Computed values

* tetragonal Cu14ZnIn (P4/mmm): DFT (r2SCAN) lattice constant a 5.183 Å, lattice constant c 7.251 Å
* Ca2Ag4ZnAl3 (P-4m2), Li substituting for Ag (site 3 of 3), 1 in 16: DFT (r2SCAN) (remark: doubtful: the cells may differ in a second way, such as a distortion that only some of them made, so their differences needn't come from the stated change) lattice constant a 4.458 Å, lattice constant c 10.41 Å